Calculated properties

With DFT-PBE, we obtain for ordered Si₀.₅Ge₀.₅ [P3m1] (at a pressure of 1 GPa) a lowest ω_opt(Γ) (< 0 if imaginary) of 56.35 1/cm.
Calculations on AlInN2 [Cm] (-0.75% biaxial strain in the (001) plane) with DFT-r2SCAN yield an effective mass of electrons of 0.19 m0.
With DFT-PBE, we obtain for PtNi₃Si₄ [Pm] ((001) in-plane biaxial strain of -1%) a computed bandgap energy of 0.00 eV.
Calculations on ordered Sc₀.₅In₀.₅N [P4/mmm] with DFT-r2SCAN yield a cell length a of 3.238 Å, a c-axis length of 4.623 Å, a calculated density of 6.432 g cm⁻³, a mean nearest-neighbour distance of 2.290 Å, a shortest Sc–neighbor distance in the first coordination shell of 2.290 Å and a distance from scandium to the furthest atom in its first coordination sphere of 2.312 Å.
With vdW-DF-cx, we obtain for LuPtCd2 [P4/mmm] (remark: doubtful: it includes the strain energy of another functional's geometry) an E_f of -0.51 eV/atom.
With PET-MAD-S 1.6 (machine-learned potential), we obtain for BaSrTi2O6 [Amm2] (+1.5% uniaxial strain along [001], other dimensions held) an E(ε) − E(0) of 1.247 meV/atom and a uniaxial stress σ (positive in tension) of 1.947 GPa.
Calculations on Ba₂TiSnO₆ [P4/mmm] (+2% equibiaxial strain in (001), other strain components zero) with DFT-r2SCAN yield a computed minimum direct band gap of 2.388 eV.
Calculations on GaAl₅P₂Sb₄ [Cm] with DFT-PBEsol yield a reciprocal of the direction-averaged inverse hole effective mass of 0.249 m0.
Measurements on MgS (Fm-3m) find a static permittivity of 11 (rock salt). With DFT (LDA), we obtain for rock-salt MgS an ε_s of 14.0.
With DFT-HSE06, we obtain for Rb₂Ag₂SiGeO₆ [C2] (at the lattice parameters of K₂Ag₂SiGeO₆) a computed minimum direct band gap of 3.004 eV.
Calculations on Ga2AlAs3 [Imm2] (+2% biaxial strain in the (001) plane, other dimensions held) with GFN1-xTB (tight binding) yield an E(ε) − E(0) of 6.953 meV/atom and a mean biaxial stress (tension positive) of 2.293 GPa.
Calculations on Ti2MoNiSi4 [Pm] with MACE-MPA-0 (machine-learned potential) yield a volume per atom of 14.1 Å³ per atom.